rev-vdW-DF2 gives NbO (#221) a density of states within about 0.2 eV of the Fermi energy of 0.379 states/eV per atom.
PW91 gives Ti2GaC MAX phase (P63/mmc) a density of states within about 0.2 eV of the Fermi energy of 0.345 states/eV per atom.
PBEsol gives D022 TiAl3 (#139) (+1.5% biaxial strain in the (001) plane) a density of states within about 0.2 eV of the Fermi energy of 0.474 states/eV per atom, an average band velocity magnitude at E_F of 4.314 10⁵ m/s, a direction-averaged Drude plasma frequency of 4.128 eV, a basal-plane Drude plasma energy ħω_p of 4.223 eV, a bare c-axis plasma frequency ω_p,c of 3.933 eV and a mean ρ_0 × λ over crystal directions of 14.30 10⁻¹⁶ Ω m².
PBEsol gives LaB6 (#221) (-1.6% biaxial strain in the (001) plane) a density of states within about 0.2 eV of the Fermi energy of 0.125 states/eV per atom, a strain-induced change in total energy of 8.470 meV/atom and an average in-plane stress (tensile positive) of -8.771 GPa.
LDA predicts that WSi3C4 (P3m1) has a density of states within about 0.2 eV of the Fermi energy of 0.221 states/eV per atom.
PBEsol predicts that B2 CoAl (+2.25% uniaxial strain along [110], other dimensions held) has a density of states within about 0.2 eV of the Fermi energy of 0.425 states/eV per atom, a direction-averaged Drude plasma frequency of 3.967 eV, a mean ρ_0 × λ over crystal directions of 17.35 10⁻¹⁶ Ω m², a strain-induced change in total energy of 6.472 meV/atom and a longitudinal stress in uniaxial tension (+) or compression (−) of 7.910 GPa.
LDA predicts that WNbAlC (#187) has a density of states within about 0.2 eV of the Fermi energy of 0.379 states/eV per atom.
r²SCAN gives zinc-blende TaN (F-43m) a density of states within about 0.2 eV of the Fermi energy of 0.602 states/eV per atom, an average band velocity magnitude at E_F of 4.110 10⁵ m/s, a direction-averaged Drude plasma frequency of 4.834 eV, a mean ρ_0 × λ over crystal directions of 9.471 10⁻¹⁶ Ω m² and a ΔE relative to the WC-type structure of 521.5 meV/atom.
LDA predicts that Ti2Li (#194) has a density of states within about 0.2 eV of the Fermi energy of 1.903 states/eV per atom and a maximum spin magnetic moment on a single atom of 0.000 Bohr magnetons.
AM05 gives L12 Ni3Si (at 1.5 GPa) (remark: doubtful) a density of states within about 0.2 eV of the Fermi energy of 0.446 states/eV per atom.
PBEsol gives Li3In2 (#166) (+3% shear strain between [1-100] and [0001]) a density of states within about 0.2 eV of the Fermi energy of 0.209 states/eV per atom, a direction-averaged Drude plasma frequency of 5.498 eV, a mean ρ_0 × λ over crystal directions of 16.33 10⁻¹⁶ Ω m², a strain-induced change in total energy of 1.028 meV/atom and a shear stress of 0.593 GPa.
r²SCAN gives hexagonal WC (-1.2% uniaxial strain along [0001]) a density of states within about 0.2 eV of the Fermi energy of 0.138 states/eV per atom, a strain-induced change in total energy of 4.547 meV/atom and a longitudinal stress in uniaxial tension (+) or compression (−) of -11.62 GPa.